Simulation summary

formula, symmetry, case, functional, remark, log10 of the vacancies per host atom needed to trap half of the O (100 °C), log10 of the vacancies per host atom needed to trap half of the O (400 °C), log10 of the vacancies per host atom needed to trap half of the O (800 °C)
MoP, P6̄m2, one O atom captured by the Mo monovacancy, RPBE on rescaled r2SCAN geometries, not checked against measurements, -14.8, -8.7, -5.8
TaSi₂, P6₂22, one O atom captured by the Ta monovacancy, PBEsol on rescaled r2SCAN geometries, not checked against measurements, -24.9, -14.1, -9.0
Nb₄N₃, I4/mmm, "one O atom captured by the Nb monovacancy, the lowest of the inequivalent Nb sites", PBEsol on rescaled r2SCAN geometries, "not checked against measurements; the lowest interstitial has a host atom off its site, which may take a high barrier to reach; in the undisturbed crystal it would dissolve less, bind to vacancies more strongly and perhaps move faster", -18.5, -10.2, -6.3